Computed values

formula & symmetry & theory & net magnetization [T] \\
\hline
FeSnF6·6H2O & R-3, #148 & r2SCAN+U+rVV10 & 0.18 \\